DFT results

Formula; Space group; Case; Theory; Remark; ²⁹Si Fermi contact term [MHz]; Anisotropic part b of the silicon-29 hyperfine interaction (where A∥ = a + 2b) [MHz]
diamond cubic Si; Fd-3m; N on Si's site next to Pt on Si's site, charge 0, spin 1/2, about C1 symmetry, nucleus: Si with 4 Si at 2.35 to 2.36 Å, 5.98 Å from the atom with the most spin; PBEsol on HSE06 geometries; "this charge is never the stable one; the isotropic part lacks core polarization"; -30.4; -3.66